## near-interface Si vacancy in a pseudomorphic Si0.5Ge0.5/Si(001) heterostructure, 4.8 Å on the Si side of interface 1, site bonded to 4 Si atoms
TASK results
remark: one site in one model; one charge is only metastable; the same calculation in HSE06 missed its lab check
E_t − E_v (+1/0), Si0.5Ge0.5: -0.42 eV